Simulation summary

At the revTPSS level, Cd2ZnSeTe2 (P3m1) shows a reciprocal of the direction-averaged inverse hole effective mass of 0.203 m0.
At the PBEsol level, BaLaCu2Sn2 (P-3m1) shows a ρ0λ within the basal plane of 26.42 10⁻¹⁶ Ω m², a (ρλ)_c of 48.48 10⁻¹⁶ Ω m², a Poisson's ratio from the Hill-averaged bulk and shear moduli of 0.273, a longitudinal sound speed in the polycrystalline material of 3.655 km/s, a transverse wave speed cT in a polycrystalline solid of 2.042 km/s and a Debye temperature (elastic) of 228.3 K.
At the r2SCAN level, Al2In2PAsSb2 (Fmm2) (uniaxially strained by -2% along [100]) shows an E_strain of 3.141 meV/atom and a stress along the uniaxial loading direction (positive for tension) of -1.817 GPa.
According to r2SCAN, BeZnCd4Se6 (Cm) has a ρ of 5.433 g cm⁻³, an avg. NN distance rNN of 2.434 angstrom, a lattice constant a of 7.213 angstrom, a unit cell dimension b of 12.48 angstrom, a lattice parameter c of 6.775 angstrom and a conventional unit-cell parameter β of 90.03 °.
According to PET-OMAD-S (machine-learned potential), In2SbPS6 (Pmn2_1) (remark: without LO-TO splitting) has a highest phonon wavenumber at q = 0 (without LO–TO splitting) of 473 cm⁻¹.
According to HSE06, Rb2PtP2 (Cmcm) (keeping the Cs2PtP2 lattice) has a calculated minimum direct band gap of 1.732 eV.
According to PBEsol+DMFT, Ta2RhSi2 (P4/mbm) has a long-time d-shell moment in the paramagnet (maximum over sites) of 0.027 μB, a maximum instantaneous local moment of a d shell of 1.195 μB and a quasiparticle mass renormalisation of 1.020.
According to LDA, VGeO4 (I-4) (remark: doubtful: it includes the strain energy of another functional's geometry) has a heat of formation of -2.1 eV/atom.
According to PBEsol, PbCd3Zn2Se6 (Cm) has a reciprocal of the direction-averaged inverse hole effective mass of 0.978 m0.
At the r2SCAN+rVV10 level, LiZnSbO4 (I-4) shows an average electron effective mass of 0.40 m0.
According to r2SCAN+D3(BJ), In4Al2P3Sb3 (P3m1) (uniaxially strained by +1.6% along [11-20]) has an E_strain of 1.527 meV/atom and a stress along the uniaxial loading direction (positive for tension) of 1.192 GPa.
According to PET-OMat-S (machine-learned potential), MgNb2Rh3 (P4/mmm) has a bulk modulus of 158 GPa.
At the DSH level, Ca2H2O2ClBr (P3m1) shows a calculated minimum direct band gap of 7.397 eV.
According to PBEsol, RuPt (P4/mmm) (+2.25% [100]/[001] shear strain) has a lowest zone-center optical phonon frequency (negative if imaginary) of 159.0 cm⁻¹.
According to PET-MAD-S 1.6 (machine-learned potential), ScSeF (P6_3/mmc) has a heat of formation of -2.8 eV/atom.
According to r2SCAN+SOC, Na3BiS4 (I-42m) has an average electron effective mass of 0.69 m0.